DFT results

Q: What does r2SCAN meta-GGA give for an O atom (bonded to 1 In and 2 Ga at 1.81 to 2.15 Å) in InGaZnO4 in a low-density amorphous state at 5.53 g/cm³ (defect-free, quenched sample 5) (remark: such values missed their lab check; a learned potential made the glass)?
A: The quadrupole coupling C_Q of ¹⁷O is 5.66 MHz and the field-gradient asymmetry η is 0.45.